Computed values

| compound | space group | system | functional | enthalpy of formation [eV/atom] |
|---|---|---|---|---|
| monoclinic TiHf₃S₄Se₄ | Cm | 2D form, 1 layer | r2SCAN+rVV10 | -1.56 |